First-principles data

Calculations on HCHO adsorbed on Ru(0001) already carrying 9.8 CO adsorbates per square nanometre (supercell area of 1.02 nm²) with RPBE//rev-vdW-DF2 (remark: the same calculation in rev-vdW-DF2 missed its lab check on clean surfaces) yield a binding energy to the surface (negative if bound) of -0.10 eV and an adsorption energy difference from the bare surface (positive if weaker) of 0.48 eV.